Simulation summary

Heusler LiAg2In (space group Fm-3m, cubic) was studied in r2SCAN, where its width of the transparency window above the lowest plasmon equals 0.00 eV, its spectral bandwidth of optical hyperbolicity equals 0.00 eV, its CIELAB lightness equals 88 and its smallest principal plasma frequency ħω_p equals 8.33 eV.

Within r²SCAN, of the electrons alone, at long wavelengths, MgSiF6 (space group Fm-3m, cubic) is found to have a n of 1.345 and an optical birefringence of 0.000.

BaBrCl (space group F-43m) was studied in r²SCAN+rVV10 (remark: without LO-TO splitting), where its highest-frequency Γ mode without LO–TO splitting equals 138 cm⁻¹.

Within r2SCAN, rhodium copper hydride (Rh2CuH3) (space group P-3m1, trigonal) is found to have a calculated bandgap energy of 0.00 eV.

Within a learned potential, harmonic, on a structure that the potential relaxed and DFT didn't, SbBO3 (space group P21/c, monoclinic) is found to have a lowest zone-center optical phonon frequency (MLIP, imaginary shown as negative) of 27 cm⁻¹, a maximum phonon frequency at Γ from a machine-learned interatomic potential (no NAC) of 1473 cm⁻¹, a MLIP-predicted frequency of the softest cell-doubling mode (negative for an unstable mode) of 21 cm⁻¹, a MLIP maximum phonon frequency of 1497 cm⁻¹, an average vibrational frequency calculated with a machine-learned force field of 515 cm⁻¹ and a MLIP ratio of the top to the bottom of the first phonon gap (1 if gapless) of 1.09.

Within r²SCAN+rVV10, lithium strontium copper hydride (LiSr2CuH6) (space group I4/m, tetragonal) (ISPIN = 1) is found to have a calculated bandgap energy of 0.75 eV.

Within r2SCAN, AlVBPO8 (space group P2) is found to have a cell volume per atom of 13.8 A^3/atom.

lithium zirconium cobalt hydride (LiZrCoH5) (space group Imm2, orthorhombic) was studied in r2SCAN, where its density equals 4.34 g/cm³, its formation energy with respect to competing phases equals 71 meV/atom, its E_coh per atom equals 3.31 eV/atom and its DOS at EF equals 0.12 per eV per atom.

lithium calcium arsenide (LiCaAs) (space group Pnma, orthorhombic) was studied in r²SCAN+rVV10, where its density equals 3.33 g/cm³ and its E_coh per atom equals 3.54 eV/atom.

Within r²SCAN+D4, rhodium selenide (RhSe3) (space group C2/m, monoclinic) is found to have a ρ × λ (worst-case axis) of 254.9 10⁻¹⁶ Ω m² and a ratio of the highest to the intermediate plasma energy ħω_p of 1.3.

Within r2SCAN, barium gold scandium oxide (BaAu2Sc2O5) (space group P4/mmm, tetragonal) is found to have a total magnetic moment per atom of 0.00 Bohr magnetons per atom.

Within r2SCAN, tantalum ruthenium carbide (TaRu3C) (space group Pm-3m, cubic) is found to have a density of 12.60 g/cm³, a formation energy with respect to competing phases of 205 meV/atom and a DOS at EF of 0.64 per eV per atom.

Within r2SCAN, calcium lanthanum technetium silicide (CaLaTc4Si4) (space group P4/nmm, tetragonal) is found to have an E_form of -0.55 eV/atom.

Within PBEsol, quasi-harmonic to first order, the Na-Tb-Tl compound Na3TbTl4 (space group I-4m2, tetragonal) is found to have an orientationally averaged linear TEC α at room temperature (GGA-PBEsol) of 25.1 ×10⁻⁶ K⁻¹, a PBEsol Grüneisen parameter γ at room temperature of 1.59 and an αV BT (300 K, PBEsol) of 2.51 MPa/K.

Within PBEsol, SnOsS (space group Pmn21) is found to have a static relative permittivity of 31.7.

Within r²SCAN+rVV10, sodium copper selenide (Na3Cu4Se4) (space group P2/m, monoclinic) is found to have a cell volume per atom of 19.3 A^3/atom.

K3Cu3N2 (space group R-3m) was studied in DD-r²SCANH with spin-orbit coupling, where its DD-r2SCANH minimum direct gap minus fundamental gap equals 0.10 eV.

Within r²SCAN, from the optical spectrum, W2BeB (space group Amm2) is found to have a plasma frequency ωp of the free electrons of 6.07 eV.

zirconium molybdenum silicide (ZrMoSi) (space group Pnma, orthorhombic) was studied in r2SCAN, where its density equals 7.07 g/cm³, its E_coh per atom equals 6.09 eV/atom and its DOS at EF equals 0.42 per eV per atom.

spinel Lu2CdSe4 was studied in r2SCAN, where its electronic contribution to the dielectric constant equals 6.53.

Within r2SCAN, KInSe2 (space group I-42d) is found to have a density of 3.95 g/cm³, a formation energy with respect to competing phases of 36 meV/atom and an E_coh per atom of 3.15 eV/atom.

the Li-Pd-Bi compound LiPdBi (space group F-43m, cubic) was studied in r2SCAN, where its flat-surface solar absorptance equals 24 %, its Q_LSP (−ε′/ε″) at 633 nm equals 3.82, its power reflection coefficient at 633 nm equals 87 % and its light transmittance τv of a layer of thickness 10 nm under daylight illumination equals 68 %.

La3Te4 (space group I-43d) was studied in r2SCAN, where its E_form equals -1.86 eV/atom.

Within r2SCAN, orthorhombic GeS is found to have a total magnetic moment per atom of 0.00 Bohr magnetons per atom.